Calculated properties

[DFT-PBEsol] neodymium vanadium oxide (NdVO3) in #221, under 1.5 GPa: net moment = 0.71 μB/atom